Computed values

| Compound | Case | Functional | Remark | LUMO level of the upper half of the slab relative to vacuum [eV] |
|---|---|---|---|---|
| AlN (0001) face bearing NH₃ on one in four first-layer Al atoms and NH₂ on all the others, once Br has displaced 9.0 NH₂/nm² | simulation cell with a 1.00 nm² cross-section parallel to the surface | r²SCAN+rVV10 | a rebuilt layer, which a real surface needn't reach; the polar slab has an unscreened field | -3.81 |